DFT results

r2SCAN+rVV10 run on SrIn2As2 [P63/mmc] finished: calculated electronic band gap = 0.1 eV
r2SCAN+rVV10 run on LiO6TaTe [P-421m] finished: formation energy from the elements = -2.0 eV/atom
r2SCAN run on Fe2Zn5 [P4/mbm] finished: atomic volume = 14 Å3/atom
r2SCAN run on Pd13Se2 [P-1] finished: K0 = 139 GPa
r2SCAN+rVV10 run on PdSe (palladium monoselenide) [R-3m] finished: crystal density = 7.96 g/cm3, decomposition energy (negative if stable) = 139 meV/atom, cohesive energy Ec = 3.81 eV/atom, density of states at the Fermi level = 0.54 per eV per atom; vs lab value: PdSe (P42/m): density = 7.8 g/cm³
r2SCAN run on AlAsCdSe [R3m] finished: crystal density = 4.79 g/cm3, decomposition energy (negative if stable) = 15 meV/atom, cohesive energy Ec = 3.20 eV/atom
r2SCAN+rVV10 run on C6H4O4N2 [P21/c] finished: crystal density = 1.76 g/cm3, decomposition energy (negative if stable) = 597 meV/atom, cohesive energy Ec = 4.89 eV/atom
RPBE run on Hf3InN2 [P63/mmc], (10-10) facet finished: RPBE-calculated hydrogen adsorption energy ΔE_H* = -0.63 eV
r2SCAN run on BaMn4O8 [I4/m], (121) facet finished: surface formation energy = 0.7 J m-2
r2SCAN run on Gd2Sn [P63/mmc] finished: shear modulus of elasticity = 34 GPa, E = 86 GPa
r2SCAN run on raspite (PbWO4) [P21/c] finished: r2SCAN electronic dielectric constant = 4.71; vs lab value: PbWO4 (I41/a): electronic permittivity = 4.3 (single crystal, in the basal plane, 293 K, infrared reflectivity oscillator fit)
r2SCAN run on Mg2Nb2O7 [P21/c] finished: net magnetic moment μ = 0.0 μ_B/atom